HSE06 run on ordered Rb₀.₅Cs₀.₂₅K₀.₂₅AgS in C2/m, +1% biaxial strain parallel to (100) finished: lowest zone-center optical phonon frequency (negative if imaginary) = 44.05 cm^-1
HISS+SOC run on Hf3TiCN3 in Amm2 finished: calculated band-gap energy = 0.00 eV
r2SCAN run on Ti₂Al in Immm finished: volume per atom = 16.5 A^3/atom
LDA run on Ag2AuIn in P4/mmm finished: density of states within about 0.2 eV of the Fermi energy = 0.281 states/eV per atom, mean Fermi velocity ⟨vF⟩ = 12.24 10⁵ m/s
PBEsol run on V₂AlO in P6₃/mmc finished: density of states within about 0.2 eV of the Fermi energy = 0.765 states/eV per atom, Voigt–Reuss–Hill shear modulus = 111.8 GPa, VRH Young's modulus = 283.3 GPa, elastic constant C11 = 313.7 GPa, elastic constant C12 = 158.3 GPa, elastic constant C13 = 120.6 GPa
HSE06 run on RbCdInI₆ in P312 finished: calculated smallest direct gap = 2.714 eV
r2SCAN run on InAl2PAs2 in P3m1, +2% uniaxial strain along [0001] finished: ⟨ε⊥⟩ = -0.405 %
PBEsol run on TaWN₂ in Pmn2₁ finished: calculated band-gap energy = 0.00 eV
vdW-DF run on InHfF5 in Imm2, on the lattice of InTiF5 finished: calculated band-gap energy = 3.68 eV
vdW-DF-cx run on Y₂B₃C in Imm2 (remark: doubtful: it includes the strain energy of another functional's geometry) finished: ΔE_mix vs. P6/mmm YB₂ and P6/mmm YC₂ = -96.90 meV per atom
r²SCAN+D3(BJ) run on CaC4O4 in I41/amd finished: lowest zone-center optical phonon frequency (negative if imaginary) = 56.37 cm^-1, ⟨ε∞⟩ = 2.812, directionally averaged long-wavelength refractive index = 1.677, double refraction (ne − no) = 0.356
PET-OMat-S (machine-learned potential) run on Pd₈Te in I4/mmm finished: E_form = -0.14 eV atom⁻¹
HSE12s run on LaYSeTe in R3m finished: volume per atom = 28.6 A^3/atom
rev-vdW-DF2 run on Y₂BiO₂ in I4/mmm, +2.4% biaxial strain parallel to (100) (remark: doubtful) finished: strain energy = 6.983 meV per atom
r2SCAN run on RuNi3Si8 in Pm-3m, +0.8% biaxial strain in the (001) plane finished: calculated band-gap energy = 0.00 eV
HSE06 run on BaSrAg2S2Se in Cm (remark: doubtful: it includes the strain energy of another functional's geometry) finished: ΔE_mix vs. C2/m Ba₂Ag₂S₂Se and C2/m Sr₂Ag₂S₂Se = 4.482 meV per atom
r²SCAN+D3(BJ)-ATM run on LaBi₂O₄Br in P4/mmm, +0.8% [100] uniaxial strain finished: static relative permittivity = 31.4
PBEsol run on La₄CdNiO₄ in Cmmm finished: density of states within about 0.4 eV of the Fermi energy = 0.556 states/eV per atom, Voigt–Reuss–Hill shear modulus = 16.16 GPa, VRH Young's modulus = 44.48 GPa, highest phonon frequency at q = 0 for the cell used in the calculation = 506.9 cm^-1, Hill-averaged Poisson ratio = 0.376, longitudinal wave velocity of the polycrystalline aggregate = 3.604 km/s
r2SCAN run on SC16 GaAs, +3% uniaxial deformation along [001], cell otherwise fixed finished: lowest zone-center optical phonon frequency (negative if imaginary) = 70.45 cm^-1
r2SCAN run on Cs2PdBr3Cl in Amm2 (remark: doubtful) finished: hole effective mass (harmonic mean over directions) = 3.925 mₑ
MACE-MPA-0 (machine-learned potential) run on ordered SrNi₂Si₁.₅Ge₀.₅ in Amm2 finished: K0 = 62 GPa
SevenNet-0 (machine-learned potential) run on Ca₂IrO₃ in Immm finished: K0 = 114 GPa
MACE-MPA-0 (machine-learned potential) run on HfTi₂MoN₄ in P3m1 (remark: without LO-TO splitting) finished: top zone-centre optical mode = 595 cm^-1
rVV10 run on NbWS₃Se in P3m1 finished: volume per atom = 20.0 A^3/atom